According to DFT-PBEsol, monolayer NbOBr2 (NbOI2 type) (under -1% biaxial strain, homogeneous polarization switching with fixed lattice constants) (remark: not checked against measurements) has an E_b for polarization reversal of 1.31 meV per 8-atom cell.

According to r2SCAN+rVV10, individual Y atom on a free-standing 1H-MoSe2 membrane with a defect cut from its upper face by removing one Mo and three Se atoms bonded to it (at the minimum-energy position) has a height above the mid-plane of the sheet of 0.47 angstrom, an electrons lost by Y according to Bader charge analysis of 1.66 e, a site-projected moment of Y (Hirshfeld scheme) of 0.08 Bohr magnetons, a M_tot of 1 Bohr magnetons, a r_min(Y–Se) of 2.84 angstrom and a r_min(Y–Mo) of 3.31 angstrom.

At the DFT-r2SCAN level, an O atom (bonded to 3 In and 1 Zn; 2.77 Å from the defect) at an O vacancy (charge +2; the missing O was bonded to 2 In and 2 Zn; nearest metals Zn at 2.3 Å, In at 2.3 Å, In at 2.4 Å, Zn at 2.9 Å and Zn at 3.2 Å) in amorphous 1:1:2 indium-gallium-zinc oxide (remark: not checked against measurements; a learned potential made the glass; includes a lasting rearrangement of the glass; without the cell's charged background, about 0.2 eV higher per unit of positive charge; with the core hole its sign may differ) shows an initial-state O 1s core-level binding energy shift relative to the O average in the defect-free film of 0.35 eV and an initial-state oxygen 1s core-electron binding energy minus that of the same atom without the defect of 0.70 eV.

According to PBEsol on HSE06 geometries, Zr on La's site next to a vacancy of O in hexagonal La2O3 (space group P-3m1) (charge +2, spin 1/2, on the O site with 4 La at a mean 2.39 Å, about C3v symmetry, nucleus: La with 7 O at 2.35 to 2.79 Å, 3.72 Å from the atom with the most spin) has a net unpaired spin inside the atomic Voronoi polyhedron of 0.036 electrons.

At the LAK on r2SCAN geometries level, an O atom (bonded to 1 Ga and 3 Zn at 1.89 to 2.33 Å) in amorphous In-Ga-Zn oxide (In:Ga:Zn = 1:3:6) (defect-free, quenched sample 7) (remark: such values missed their lab check; a learned potential made the glass) shows a C_Q(¹⁷O) of 2.28 MHz.

At the transition-state theory on HSE06//r2SCAN+rVV10 with r2SCAN+rVV10's prefactor level, an isolated Mn adatom on single-layer MoTe2 (remark: the same calculation in r2SCAN+rVV10 missed its lab check on barriers; assumes that the spin changes freely along the path) shows a site-to-site jump frequency per path along the easiest direction at 25 °C of 6.7e+07 s⁻¹, a site-to-site jump frequency per path along the easiest direction at 100 °C of 6.2e+08 s⁻¹, a site-to-site jump frequency per path along the easiest direction at 250 °C of 7.9e+09 s⁻¹ and a site-to-site jump frequency per path along the easiest direction at 400 °C of 3.3e+10 s⁻¹.

According to DFT-HSE06, a nitrogen vacancy neighboring beryllium replacing gallium in wurtzite gallium nitride (space group P6_3mc) (charge +1, spin 1/2, about C3v symmetry, nucleus: Ga with 4 N at 1.93 to 1.98 Å, 3.08 Å from the atom with the most spin, mean of 6 alike) (remark: this charge is never the stable one) has a ⁶⁹Ga nuclear quadrupole coupling eQV_zz/h of 10.0 MHz, a η_Q of 0.56, a net unpaired spin inside the atomic Voronoi polyhedron of 0.004 electrons, a PAW-sphere s spin population of the atom of 0.001 electrons, a local p-channel spin population (PAW-sphere projection) of 0.002 electrons and a d-projected spin magnetization within the atom's PAW sphere of 0.001 electrons.

At the DFT-HSE06 level, a germanium dangling bond with two Si back-bonds and one Ge back-bond near the SiO2/Si0.5Ge0.5(001) interface, Si0.5Ge0.5 relaxed (in the Si0.5Ge0.5, 0.6 Å away from interface 2) (remark: one site in one model; this method failed its lab check on Si and SiC) shows a defect transition level (0/-1) above E_V of Si0.5Ge0.5 of 0.48 eV.

According to r2SCAN with semicore states, an O atom (bonded to 3 In at 2.02 to 2.10 Å) in a-InGaO (In:Ga = 3:1) (pristine, quenched model 6) (remark: such values missed their lab check; a learned potential made the glass) has a C_Q(¹⁷O) of 6.66 MHz.

At the DFT-r2SCAN level, Al-doped MgZnO2 (Pmc2₁), 12.5% Al_Mg, 2.6×10²¹ cm⁻³ (neutral dopants arranged periodically in an ordered alloy, fixed undoped r2SCAN cell, without spin-orbit interaction) (remark: not checked against measurements) shows a free electrons per dopant of 1.

According to DFT-r2SCAN, an O atom (bonded to 1 Nb at 1.98 Å and 3 Ru at 2.14 to 2.20 Å; bonded to the added Nb; 1.5 Å outside the electrode's outer plane) at Nb on Si's site (2.5 Å into the amorphous SiO2 from the electrode's outer plane) in a stack of Ru(0001)/a-SiO2/Ru(0001) stack with 1.1 extra O atoms per nm² (remark: one small model of the interface) has an O Bader charge (ground state) of -1.09 e.

According to DFT-PBEsol, the band of the symmetric Ru-C stretch of CH bonded to two C and Ru (one mode per cell) at the reacting site after the step O-H* + RuCp2 → O-Ru(C5H5)* + CpH on hydroxylated α-Al2O3(0001) with a bridging OH density of 15.3 nm⁻² (cell covering 1.4 square nanometres) (remark: not checked against measurements; the product may have lower forms; less sure, as it couples to atoms that were held; rough, from few k-points) has an integrated IR absorption intensity per cell, summed over both in-plane polarisations of 87 km/mol.

At the r2SCAN+rVV10//rev-vdW-DF2 level, H2O adsorbed on Ir(111) precovered with 1.9 hfac per nm² (1.61 nm² cell, hfac: hexafluoroacetylacetonate) (remark: the same calculation in rev-vdW-DF2 missed its lab check on clean surfaces; the layer rearranges into a higher form than its reference, and a lower one may exist) shows an energy of adsorption (negative = exothermic) of -1.19 eV.

At the r2SCAN+rVV10 level, initially clean, unterminated 4H-SiC(11-20) after adsorbing 7.5 nm⁻² of O (simulation cell with a 1.07 nm² cross-section parallel to the surface) (remark: a rebuilt layer, which a real surface needn't reach) shows a mean net atomic charge (Bader) of added O with 2 Si neighbors of -1.66 e and an average O–Si distance for added O with 2 bonded Si neighbours of 1.651 angstrom.

At the LC-ωPBE-D3(BJ)/SMD//B3LYP-D4 level, the aqueous oxidation of the Ge-H bond of GeH(SiH3)2-H (a cluster model of SiGe) by HO2⁻ (3 further explicit waters, etchant at 1 mol/L, one-step oxidation) (remark: this method missed its lab check; ωB97M-V's barriers for Ge and SiGe are far above those from measured etch rates) shows a Gibbs free energy of activation ΔG‡ at 25 °C for the greatest climb from the reactants or any previously reached minimum of 153.7 kJ mol⁻¹ and a log10 of the reaction rate per bond in 1/s from the Eyring equation at 25 °C with 1 M etchant of -14.1.

At the DFT-PBEsol level, the band of the rock of CH3 bonded to C (mixed with the wag of CH2 bonded to C and three Mo; C-C stretch of CH3 bonded to C; the higher in wavenumber of 2 such; one mode per cell) at the reacting site before the step Et* + H* → C2H6 (earlier: C2H6 dissociates at a bond to H) on clean (110) surface of molybdenum (cell covering 1.1 square nanometres) (remark: such values missed their lab check in r2SCAN+rVV10) shows a wave number (harmonic) of 1021 cm⁻¹.

At the ωB97M-V//r2SCAN+rVV10 with a CCSD(T) cluster correction level, the reaction O-SiH2(NEt2)* + OH → O-SiH2(OH)* + NEt2 (ligand's substitution by a radical; following O-H* + SiH2(NEt2)2 → O-SiH2(NEt2)* + HNEt2; the grafted Si is bonded to one O of the surface) on α-cristobalite SiO2(101) with 4.9 single silanols per nm² (1.63 nm² cell) (remark: not checked against measurements) shows a ΔE_rxn from the separated reactants to the separated products of -1.19 eV, an E_rxn with the gaseous product still adsorbed, relative to the separated reactants of -1.94 eV and a desorption energy E_des (gaseous product) of 0.76 eV.

At the DFT-PBEsol level, the band of the up-and-down vibration of H bonded to three Ru (one mode per cell) at the reacting site before the step C5H5* + H* → CpH (earlier: CpH dissociates at a bond to H) on clean (0001) surface of ruthenium (cell covering 1.0 square nanometres) (remark: such values missed their lab check in r2SCAN+rVV10) shows a wave number (harmonic) of 1155 cm⁻¹.

According to DFT-r2SCAN, Al-doped ferroelectric ZrO2 (Pca21, 6.25% cation substitution, 1.56% of O sites vacant for charge compensation) with dopants filling adjacent (001) cation planes one after another (no applied stress or strain, modeled with a Zr30Al2O63 cell) (remark: not checked against measurements) has a ⟨ε_∞⟩ of 4.90.

At the r2SCAN-D4//ωB97X-D3(BJ) level, the gas-phase ion-pair formation e⁻ + CoCp(py) → CoCp⁻ + pyridine⁺ + e⁻ (py: pyridine) (remark: not checked against measurements; a structure keeps a stray imaginary mode) shows a thermochemical onset at 0 K of 9.64 eV.

According to binary-encounter-Bethe (BEB) theory on G0W0 levels//ωB97X-D3(BJ), gaseous ScBr3 (name: scandium tribromide) (remark: not checked against measurements) has a k_iz (Maxwellian, T_e = 2 eV) of 4.9e-16 m³/s, a k_iz (Maxwellian, T_e = 3 eV) of 4.3e-15 m³/s, a k_iz (Maxwellian, T_e = 5 eV) of 2.8e-14 m³/s and a k_iz (Maxwellian, T_e = 10 eV) of 1.3e-13 m³/s.

At the r2SCAN with semicore states level, a Zn atom (bonded to 4 O at 1.94 to 2.01 Å) in a-InZnO (In:Zn = 2:1) (pristine, quenched model 6) (remark: such values missed their lab check; a learned potential made the glass) shows a ⁶⁷Zn quadrupolar coupling constant C_Q of -8.8 MHz.

At the RPBE level, O impurity at the Σ5 (210)[001] symmetric tilt grain boundary in face-centered cubic Al (area per solute atom of 0.89 nm²) (remark: the same calculation in r2SCAN missed its lab check) shows a solute trapping energy at the most stable trap site relative to an interstitial site in bulk Al, negative if trapped of -0.14 eV.

According to DFT-r2SCAN, wurtzite ZnS with Cd on 33.3% of the cation sites (stress-free, one quasi-random Zn32Cd16S48 cell) (remark: not checked against measurements) has a unit-cell parameter a of 3.922 angstrom and a unit-cell dimension along the c axis of 6.418 angstrom.